Compound & Theory & Remark & Base-10 logarithm of the forward reaction rate constant in s⁻¹ at 200 °C & Base-10 logarithm of the forward reaction rate constant in s⁻¹ at 300 °C & Base-10 logarithm of the forward reaction rate constant in s⁻¹ at 400 °C & log10(k_−1/s⁻¹), reverse step, T = 300 °C \\
\hline
reaction Ta(N(CH3)2)3(NH)* → Ta(HN(CH3)2)(N(CH3)2)2N* on N-terminated ε-TaN(10-11) & harmonic transition-state theory on optB88-vdW//rev-vdW-DF2 & the same calculation in rev-vdW-DF2 missed its lab check on barriers & -0.5 & 1.9 & 3.6 & 4.7 \\